{"compound": "Y8GaP3Se4", "space_group": "R-3m", "method": "r2SCAN meta-GGA", "nearest neighbours (Y–P) [Å]": 2.80, "nearest neighbours (Y–Ga) [Å]": 2.82, "nearest neighbours (Y–Se) [Å]": 2.95}
{"compound": "Sr₃Ba₃As₄P₂", "space_group": "P6̄2m, no. 189", "method": "r2SCAN+rVV10", "nearest neighbours (P–P) [Å]": 2.23, "nearest neighbours (As–As) [Å]": 2.61, "nearest neighbours (Sr–P) [Å]": 3.16, "nearest neighbours (Ba–As) [Å]": 3.24}
{"compound": "ZnHgK₂As₂", "space_group": "P6̄m2, no. 187", "method": "r2SCAN+rVV10", "nearest neighbours (Hg–As) [Å]": 2.54, "nearest neighbours (Zn–As) [Å]": 2.54, "nearest neighbours (K–Zn) [Å]": 3.53}
{"compound": "ordered Mg₀.₇₅Zn₀.₂₅Pt₃", "space_group": "P4/mmm, no. 123", "method": "r2SCAN meta-GGA", "nearest neighbours (Pt–Pt) [Å]": 2.75, "nearest neighbours (Pt–Zn) [Å]": 2.75, "nearest neighbours (Mg–Pt) [Å]": 2.77}
{"compound": "Ag₂MgY₂", "space_group": "P4/mbm, no. 127", "method": "r2SCAN meta-GGA", "nearest neighbours (Ag–Ag) [Å]": 2.89, "nearest neighbours (Y–Ag) [Å]": 2.98, "nearest neighbours (Mg–Ag) [Å]": 3.13}
{"compound": "AgTe", "space_group": "Pnma", "method": "r2SCAN+rVV10", "nearest neighbours (Ag–Te) [Å]": 2.79}
{"compound": "Li₂SrGeO₄ (lithium strontium germanate)", "space_group": "P3₁21, no. 152", "method": "r2SCAN meta-GGA", "nearest neighbours (Ge–O) [Å]": 1.76, "nearest neighbours (Li–O) [Å]": 1.93, "nearest neighbours (Sr–O) [Å]": 2.57}
{"compound": "Rh₃NbTi₄", "space_group": "P4/mmm, no. 123", "method": "r2SCAN meta-GGA", "nearest neighbours (Ti–Rh) [Å]": 2.65, "nearest neighbours (Ti–Nb) [Å]": 2.77}
{"compound": "Sr2PdCu2", "space_group": "C2/c", "method": "r2SCAN meta-GGA", "nearest neighbours (Pd–Cu) [Å]": 2.61, "nearest neighbours (Sr–Cu) [Å]": 3.04}
{"compound": "Sc₂MnRb₃S₆", "space_group": "C2/m, no. 12", "method": "r2SCAN meta-GGA", "nearest neighbours (Mn–S) [Å]": 2.44, "nearest neighbours (Sc–S) [Å]": 2.56, "nearest neighbours (Rb–S) [Å]": 3.21}
{"compound": "C₁₃H₁₈BrNO", "space_group": "P2₁, no. 4", "method": "r2SCAN+rVV10", "nearest neighbours (H–O) [Å]": 0.99, "nearest neighbours (C–H) [Å]": 1.08, "nearest neighbours (C–C) [Å]": 1.38, "nearest neighbours (C–N) [Å]": 1.47, "nearest neighbours (C–Br) [Å]": 1.90}
{"compound": "C₁₂H₁₆Cl₅N₂Sb", "space_group": "P1̄, no. 2", "method": "r2SCAN+rVV10", "nearest neighbours (N–H) [Å]": 1.03, "nearest neighbours (H–C) [Å]": 1.08, "nearest neighbours (C–C) [Å]": 1.38, "nearest neighbours (H–Cl) [Å]": 2.19, "nearest neighbours (Sb–Cl) [Å]": 2.47}
{"compound": "Ti3Co2Si3", "space_group": "Cmcm", "method": "r2SCAN meta-GGA", "nearest neighbours (Co–Si) [Å]": 2.20, "nearest neighbours (Ti–Si) [Å]": 2.52}
{"compound": "MnCr₃P₆O₂₄", "space_group": "P1, no. 1", "method": "r2SCAN+U", "nearest neighbours (P–O) [Å]": 1.52, "nearest neighbours (Cr–O) [Å]": 1.78, "nearest neighbours (Mn–O) [Å]": 1.87}
{"compound": "Pt₃Pd₁₂Mg", "space_group": "P4/mmm, no. 123", "method": "r2SCAN meta-GGA", "nearest neighbours (Mg–Pd) [Å]": 2.76, "nearest neighbours (Pd–Pd) [Å]": 2.76, "nearest neighbours (Pd–Pt) [Å]": 2.76}
{"compound": "YTe₂", "space_group": "C2/m, no. 12", "method": "r2SCAN+rVV10", "nearest neighbours (Te–Te) [Å]": 2.80, "nearest neighbours (Y–Te) [Å]": 3.14}
{"compound": "BiRh₄La₂As₃", "space_group": "P4̄m2, no. 115", "method": "r2SCAN meta-GGA", "nearest neighbours (Rh–As) [Å]": 2.40, "nearest neighbours (Rh–Bi) [Å]": 2.70, "nearest neighbours (La–As) [Å]": 3.24}
{"compound": "AuSc₃O", "space_group": "P4/mbm, no. 127", "method": "r2SCAN meta-GGA", "nearest neighbours (Sc–O) [Å]": 2.19, "nearest neighbours (Sc–Au) [Å]": 2.88}
{"compound": "VPdGa2", "space_group": "P4/mmm", "method": "r2SCAN meta-GGA", "nearest neighbours (Pd–Ga) [Å]": 2.68, "nearest neighbours (V–Ga) [Å]": 2.74}
{"compound": "PbAuCe", "space_group": "P6₃/mmc, no. 194", "method": "r2SCAN meta-GGA", "nearest neighbours (Au–Pb) [Å]": 2.80, "nearest neighbours (Ce–Pb) [Å]": 3.42}
{"compound": "Ti4MnIr5", "space_group": "P4/mmm", "method": "r2SCAN meta-GGA", "nearest neighbours (Ti–Ir) [Å]": 2.64, "nearest neighbours (Mn–Ir) [Å]": 2.70}
{"compound": "ErSF", "space_group": "P4/nmm", "method": "r2SCAN meta-GGA", "nearest neighbours (Er–F) [Å]": 2.41, "nearest neighbours (Er–S) [Å]": 2.77}
{"compound": "PdScLiGe", "space_group": "F4̄3m, no. 216", "method": "r2SCAN meta-GGA", "nearest neighbours (Li–Ge) [Å]": 2.71, "nearest neighbours (Li–Sc) [Å]": 2.71, "nearest neighbours (Sc–Pd) [Å]": 2.71}
{"compound": "Al₂Zn₂Cu₇", "space_group": "Imm2, no. 44", "method": "r2SCAN meta-GGA", "nearest neighbours (Cu–Cu) [Å]": 2.41, "nearest neighbours (Cu–Al) [Å]": 2.43, "nearest neighbours (Cu–Zn) [Å]": 2.45}